{"compound": "orthorhombic SrCuO2", "method": "r2SCAN", "mean Bader basin volume (Sr) [Å³]": 16.4, "mean Bader basin volume (Cu) [Å³]": 12.3, "mean Bader basin volume (O) [Å³]": 14.1}
{"compound": "CuSbS2 (copper antimony disulfide)", "space_group": "#62", "method": "r2SCAN+rVV10", "mean Bader basin volume (Cu) [Å³]": 13.3, "mean Bader basin volume (Sb) [Å³]": 23.0, "mean Bader basin volume (S) [Å³]": 26.3}
{"compound": "CaCu2SiSe4", "space_group": "#121", "method": "r2SCAN", "mean Bader basin volume (Ca) [Å³]": 15.6, "mean Bader basin volume (Cu) [Å³]": 16.1, "mean Bader basin volume (Si) [Å³]": 8.5, "mean Bader basin volume (Se) [Å³]": 32.1}
{"compound": "Fe3OF5", "space_group": "P1", "method": "r2SCAN+U", "mean Bader basin volume (Fe) [Å³]": 9.1, "mean Bader basin volume (O) [Å³]": 14.0, "mean Bader basin volume (F) [Å³]": 13.0}